Sn adatom at a close-packed Pt(100) step / transition-state theory on PBEsol with r²SCAN+rVV10's prefactor (remark: the same calculation in r2SCAN+rVV10 missed its lab check on barriers; the prefactor is assumed, and may be tenfold off) / per-path rate constant for interlayer exchange down the step at 25 °C: 6.6e-07 s⁻¹ / per-path rate constant for interlayer exchange down the step at 100 °C: 0.0036 s⁻¹ / per-path rate constant for interlayer exchange down the step at 250 °C: 65 s⁻¹ / per-path rate constant for interlayer exchange down the step at 400 °C: 15000 s⁻¹
single palladium adatom at an A-type step, with its square microfacet, on Al(111) / transition-state theory on RPBE with r²SCAN+rVV10's prefactor (remark: the same calculation in r2SCAN+rVV10 missed its lab check on barriers; the adatom is metastable, as it's lower once it enters or rearranges the surface; the prefactor is assumed, and may be tenfold off; only a scale, as the barrier is under 3 kT) / per-path rate constant for interlayer exchange down the step at 25 °C: 7.9e+11 s⁻¹ / per-path rate constant for interlayer exchange down the step at 100 °C: 1e+12 s⁻¹ / per-path rate constant for interlayer exchange down the step at 250 °C: 1.3e+12 s⁻¹ / per-path rate constant for interlayer exchange down the step at 400 °C: 1.5e+12 s⁻¹